PBEsol gives Fe<sub>2</sub>Co<sub>3</sub>Pt<sub>3</sub> in P-4m2 a magnetic moment of 1.53 μ_B/atom. PBE predicts that RuPd in R-3m (2 + 2 superlattice) has an atomic volume of 14.5 Å^3/atom.